Computed values

Sn2Pt (100) surface (P21/c, No. 14), film thickness 12.1 Å by PBEsol -> calculated band gap 0.00 eV
SnPb3S4 (Amm2, No. 38) by PBE0 -> calculated widest gap near the Fermi level 1.917 eV, calculated gap between filled and empty levels 1.917 eV
NiScMg (P4/mmm, No. 123), neutral Sc-site vacancy (V_Sc), 24 atoms per supercell, pure elements as reference by r²SCAN (remark: doubtful) -> formation energy 2.49 eV
Ni3PdPt4Ge8 (Cm, No. 8), Cu-on-Ni substitution (Cu_Ni) (site 3 of 3), 1 of 6 replaced by r²SCAN+rVV10 -> density of states within about 0.4 eV of the Fermi level 0.296 states/eV per atom